gaseous NiI(NH2), name: amidoiodonickel
functional: PBE0-D3(BJ)//ωB97X-D3(BJ)
remark: not checked against measurements; probably a little low, as the bonds to iodine come out too short
E(neutral) − E(anion) with both at the neutral equilibrium geometry: 2.02 eV
VDE of the anion: 2.09 eV

gaseous ZnClI, name: chloroiodozinc
functional: ωB97M-V//ωB97X-D3(BJ)
remark: not checked against measurements; probably a little low, as the bonds to iodine come out too short
E(neutral) − E(anion) with both at the neutral equilibrium geometry: 0.26 eV
VDE of the anion: 2.34 eV

gaseous RuI2(CO)3, name: tricarbonyldiiodoruthenium
functional: B2GP-PLYP-D3(BJ)//ωB97X-D3(BJ)
remark: not checked against measurements; probably a little low, as the bonds to iodine come out too short
E(neutral) − E(anion) with both at the neutral equilibrium geometry: 2.53 eV
VDE of the anion: 3.18 eV

gaseous Nb(NtBu)(OH), name: (tert-butylimido)(hydroxo)niobium
functional: B2GP-PLYP-D3(BJ)//ωB97X-D3(BJ)
remark: not checked against measurements; a ground state's spin is unsure; spin-contaminated
E(neutral) − E(anion) with both at the neutral equilibrium geometry: 0.59 eV

gaseous SnMeI2, name: diiodo(methyl)tin
functional: PBE0-D3(BJ)//ωB97X-D3(BJ)
remark: not checked against measurements; probably a little low, as the bonds to iodine come out too short
E(neutral) − E(anion) with both at the neutral equilibrium geometry: 2.36 eV
VDE of the anion: 3.37 eV

gaseous GeBrI, name: bromoiodogermylene
functional: B2GP-PLYP-D3(BJ)//ωB97X-D3(BJ)
remark: not checked against measurements; probably a little low, as the bonds to iodine come out too short
E(neutral) − E(anion) with both at the neutral equilibrium geometry: 1.45 eV
VDE of the anion: 1.83 eV

gaseous Mo(CO)5, name: pentacarbonylmolybdenum
functional: B2GP-PLYP-D3(BJ)//ωB97X-D3(BJ)
remark: not checked against measurements
E(neutral) − E(anion) with both at the neutral equilibrium geometry: 1.72 eV
EA_adiab: 1.96 eV
VDE of the anion: 2.12 eV

gaseous ScI2(OH), name: hydroxodiiodoscandium
functional: PBE0-D3(BJ)//ωB97X-D3(BJ)
remark: not checked against measurements; probably a little low, as the bonds to iodine come out too short
E(neutral) − E(anion) with both at the neutral equilibrium geometry: 1.31 eV
VDE of the anion: 1.73 eV

gaseous TaH2F, name: fluorodihydridotantalum
functional: B2GP-PLYP-D3(BJ)//ωB97X-D3(BJ)
remark: not checked against measurements; spin-contaminated
E(neutral) − E(anion) with both at the neutral equilibrium geometry: 0.51 eV

gaseous B2Br4, name: diboron tetrabromide
functional: PBE0-D3(BJ)//ωB97X-D3(BJ)
remark: not checked against measurements
E(neutral) − E(anion) with both at the neutral equilibrium geometry: 0.83 eV
EA_adiab: 2.17 eV
VDE of the anion: 2.60 eV

gaseous CHBr, name: bromomethylene
functional: r2SCAN-D4//ωB97X-D3(BJ)
remark: not checked against measurements; a ground state's spin is unsure
E(neutral) − E(anion) with both at the neutral equilibrium geometry: 1.22 eV
EA_adiab: 1.53 eV

gaseous AlCl2Br, name: bromodichloroaluminium
functional: ωB97M-V//ωB97X-D3(BJ)
remark: not checked against measurements
E(neutral) − E(anion) with both at the neutral equilibrium geometry: 0.11 eV
EA_adiab: 1.31 eV
VDE of the anion: 2.52 eV

gaseous CrCl4, name: chromium tetrachloride
functional: B2GP-PLYP-D3(BJ)//ωB97X-D3(BJ)
remark: not checked against measurements
E(neutral) − E(anion) with both at the neutral equilibrium geometry: 2.96 eV
EA_adiab: 3.69 eV

gaseous TaBr, name: tantalum monobromide
functional: r2SCAN-D4//ωB97X-D3(BJ)
remark: not checked against measurements; a ground state's spin is unsure; not a one-electron transition, so may not be a spectrum's first strong band
E(neutral) − E(anion) with both at the neutral equilibrium geometry: 1.28 eV

gaseous SrI2, name: strontium diiodide
functional: PBE0-D3(BJ)//ωB97X-D3(BJ)
remark: not checked against measurements; probably a little low, as the bonds to iodine come out too short
E(neutral) − E(anion) with both at the neutral equilibrium geometry: 1.10 eV
VDE of the anion: 1.40 eV

gaseous SnF3I, name: trifluoroiodotin
functional: r2SCAN-D4//ωB97X-D3(BJ)
remark: not checked against measurements; probably a little low, as the bonds to iodine come out too short
E(neutral) − E(anion) with both at the neutral equilibrium geometry: 1.51 eV
VDE of the anion: 3.63 eV